DFT results

| Formula | Space group | Functional | Calculated band gap [eV] | experiment |
|---|---|---|---|---|
| Cr2Li2CS | P4mm, No. 99 | PW91 | 0.0 | - |
| zinc-blende BP | F-43m | GGA-PBE | 1.2 | band gap 2.0 eV (zinc blende) |